DFT results

Within DFT-HSE06, the (001) surface plane of C$_{10}$H$_{14}$CdN$_{4}$O$_{4}$ [#2] (terminated by H over H and H, from the bulk band edges) is found to have an ionization potential of 6.6 eV.

The (10-11) surface of CeSc3(BO3)4 [R32] (ending in O over O and B, from the bulk band edges) was studied in r2SCAN+U, where its ionization potential equals 5.1 eV.